## added Mn atom in a-Si2N2O, in the +1 charge state, mean over the most stable site of each cell
r2SCAN results
remark: this method missed its lab check; a learned potential made the glass; the guest binds to a flaw of the glass in some cells
nearest-neighbor distance of Mn: 1.90 Å